{"formula": "Al2CoCu", "sg": "P4/mmm", "case": "(110) surface, 4.0 Å film", "xc": "r²SCAN", "remark": "doubtful: it includes the strain energy of another functional's geometry", "surface energy per unit area [J/m2]": 1.86}
{"formula": "InAlGaAs3", "sg": "C2221, no. 20", "xc": "GGA-PBEsol", "bulk modulus B0 [GPa]": 65}
{"formula": "Rb3BrI2", "sg": "P4/mmm, no. 123", "case": "(110) facet, thickness t = 9.1 Å", "xc": "GGA-PBEsol", "surface energy per unit area [J/m2]": 0.14}
{"formula": "ZrTiN2", "sg": "P4/mmm, no. 123", "xc": "GGA-PBE", "formation energy [eV/atom]": -1.68}
{"formula": "MgZnO2", "sg": "P3m1, no. 156", "case": "Va_Zn^{0} center, (0001) biaxial strain ε = -4.5%, 36-atom cell, relative to the pure elements", "xc": "MACE-MPA-0 (machine-learned potential)", "E_form [eV]": 4.22}
{"formula": "TaNbAsP", "sg": "Imm2, no. 44", "case": "(100) facet, thickness t = 8.4 Å", "xc": "PET-MAD-S 1.6 (machine-learned potential)", "surface energy per unit area [J/m2]": 2.54}
{"formula": "AlTaTe4", "sg": "P2/m, no. 10", "case": "freestanding sheet, thickness 1 layer", "xc": "r²SCAN", "remark": "doubtful: the k-mesh, or the interpolation on it, may be too coarse", "density of states within about 0.2 eV of the Fermi energy [states/eV per atom]": 0.214}
{"formula": "magnesium sulfide", "sg": "P3m1, no. 156", "case": "Va_Mg^{0} center (site 6 of 8), 64-atom supercell", "xc": "r²SCAN", "average outward movement of the atoms coordinating the defect site [Å]": 0.220, "largest host-atom relaxation distance [Å]": 0.322}
{"formula": "cesium fluorosilicate", "sg": "Fm-3m, no. 225", "case": "(110) facet, thickness t = 6.3 Å", "xc": "r²SCAN", "E_vac − E_VBM [eV]": 8.11}
{"formula": "Bi2Sb2Se3TeS2", "sg": "Cm, no. 8", "xc": "PET-MAD-S 1.6+D3(BJ) (machine-learned potential)", "bulk modulus B0 [GPa]": 33}
{"formula": "WMoTe4", "case": "Ta_Mo center in a sheet, 1-in-6 replacement", "xc": "r²SCAN", "vacuum work function [eV]": 4.70}
{"formula": "Hf2ZrSeS5", "case": "freestanding sheet", "xc": "HSE", "E_vac − E_VBM [eV]": 6.72}
{"formula": "cadmium pyroarsenate", "case": "(110) slab, thickness t ≈ 11 Å", "xc": "GGA-PBEsol", "E_vac − E_VBM [eV]": 7.30}
{"formula": "TiCrTa2O8", "sg": "Imm2", "xc": "HSE", "net magnetic moment μ [Bohr magnetons per atom]": 0.33}
{"formula": "Mg4PdZn", "sg": "C2/m, no. 12", "case": "(100) facet, thickness t = 20.1 Å", "xc": "GGA-PBEsol", "remark": "doubtful: it includes the strain energy of another functional's geometry", "surface energy per unit area [J/m2]": 0.95}
{"formula": "willemite-II Si3N4", "sg": "I-43d", "case": "neutral H interstitial, 28-atom cell", "xc": "GGA-PBEsol", "largest host-atom relaxation distance [Å]": 0.090}
{"formula": "CsRbO6Cl2", "sg": "R3m", "xc": "DFT-LDA", "remark": "doubtful: it includes the strain energy of another functional's geometry", "energy of mixing ΔE_mix (reference states: RbO3Cl and CsO3Cl, both in space group R3m) [meV/atom]": 6.644}
{"formula": "rocksalt lead selenide", "sg": "Fm-3m, no. 225", "case": "(001) facet, thickness t = 15.4 Å", "xc": "r²SCAN", "E_vac − E_VBM [eV]": 4.49}
{"formula": "LuGaAl2O6", "sg": "R3, no. 146", "case": "Sn_Ga center, 1-in-4 replacement", "xc": "GGA-PBE", "cell spin magnetic moment [Bohr magnetons]": 0.924, "largest atomic spin magnetic moment [Bohr magnetons]": 0.298}
{"formula": "4H-silicon carbide", "sg": "P63mc, no. 186", "xc": "PBEsol+D3", "formation energy [eV/atom]": -0.27, "experimental value": "formation enthalpy = -66.6 kJ/mol (4H)"}
{"formula": "antimony arsenide", "sg": "R3m, no. 160", "xc": "DFT-LDA", "density of states within about 0.2 eV of the Fermi energy [states/eV per atom]": 0.086}
{"formula": "monoclinic ZrO2", "sg": "P21/c", "case": "(010) surface, 5.2 Å film", "xc": "GGA-PBEsol", "mean distance to the closest neighbouring atom [Å]": 1.973, "film thickness t from the outermost nuclear positions [Å]": 4.141, "shortest interatomic distance [Å]": 1.925}
{"formula": "cesium aluminate", "sg": "Fd-3m, no. 227", "case": "Sn_Al center, 1-in-8 replacement", "xc": "WC", "theoretical widest gap in the density of states around EF [eV]": 2.777, "theoretical energy gap between occupied and unoccupied states [eV]": 0.000}
{"formula": "Al3InGa2P3As3", "sg": "Cm, no. 8", "xc": "r²SCAN", "harmonic mean of the directional hole effective masses [m0]": 0.249}